Simulation summary

crystal & space group & system & theory & result \\
\hline
monoclinic CdCu₂GeSe₂Te₂ & C2, no. 5 & Pb_{Ge} center, 1 out of 4 & r2SCAN meta-GGA & cell parameter a 13.08 Å; lattice constant b 6.013 Å; c lattice constant 6.008 Å; mean distance between the dopant and its 4 nearest neighbours 2.793 Å; lattice volume change on a per-atom basis 2.291 % \\
Ag3Zn2F8 & C2/m & - & DFT (PBEsol) & cell parameter a 12.02 Å; lattice constant b 6.370 Å; c lattice constant 5.256 Å; ρ_calc 5.381 g/cm³; average nearest-neighbor distance 2.064 Å; conventional-cell β 111.5 ° \\
hexagonal Al₃CuNiPdZr₃ & P6̄, no. 174 & - & r2SCAN meta-GGA & cell parameter a 6.654 Å; c lattice constant 3.913 Å \\
rhombohedral Sb₃Te₂ & R3̄m, no. 166 & Se_{Te} center, 1 out of 26 & r2SCAN meta-GGA & cell parameter a 4.231 Å; c lattice constant 31.04 Å; mean distance between the dopant and its 6 nearest neighbours 3.264 Å; lattice volume change on a per-atom basis -0.375 % \\
2H-copper aluminum oxide & P6₃/mmc, no. 194 & Sc_{Al} center, 1 out of 8 & r2SCAN meta-GGA & cell parameter a 2.895 Å; c lattice constant 11.30 Å; mean distance between the dopant and its 6 nearest neighbours 2.045 Å; lattice volume change on a per-atom basis 3.584 % \\
tetragonal NiFe₃ & I4/mmm, no. 139 & Cu_{Fe} center (site 1 of 2), 1 out of 27 & DFT (PBEsol) & cell parameter a 3.466 Å; c lattice constant 7.301 Å; mean distance between the dopant and its 12 nearest neighbours 2.488 Å; lattice volume change on a per-atom basis 0.197 % \\
trigonal GeSb₄S₇ & P3̄m1, no. 164 & Cu_{Ge} center, 1 out of 4 & r2SCAN+rVV10 & cell parameter a 3.865 Å; c lattice constant 21.50 Å; mean distance between the dopant and its 6 nearest neighbours 2.583 Å; lattice volume change on a per-atom basis -1.214 % \\
tetragonal Al₇RhRu₆ & P4/mmm, no. 123 & Mn_{Ru} center (site 3 of 3), x_Mn = 8.33% & DFT (PBEsol) & cell parameter a 2.974 Å; c lattice constant 20.84 Å; mean distance between the dopant and its 8 nearest neighbours 2.598 Å; lattice volume change on a per-atom basis 0.011 % \\